Crystal & Space group & Method & K$_0$ [GPa] \\
\hline
Sr2InTaO6 & C2/m & PBEsol & 158 \\
AlScIn2N4 & R-3m & PET-OMat-S+D3(BJ) (machine-learned potential) & 193 \\
Pb2ZnS3 & C2/m & SevenNet-l3i5 (machine-learned potential) & 34 \\
W$_5$Ta$_3$ & Im$\bar{3}$m, No. 229 & HSE12 & 287 \\
MgBa$_2$O$_2$I$_2$ & I4/mmm, No. 139 & SevenNet-0 (machine-learned potential) & 14 \\
Ta$_2$Nb & Fd$\bar{3}$m, No. 227 & HSE06 & 198 \\
Cu$_2$NaRbSe$_2$ & P$\bar{3}$m1, No. 164 & PET-OMat-S (machine-learned potential) & 37 \\
Ti4AgAl3 & I4/mmm & HSE06 & 122 \\